DFT results

Task: estimate the r2SCAN result for a neutral vacancy on the W sublattice (VW) (8-fold site) in NbW₃ (space group Cmmm) (36 atoms per supercell).
Answer: mean outward shift of the defect site's first shell of neighbours -0.032 Å and largest shift of a host atom 0.054 Å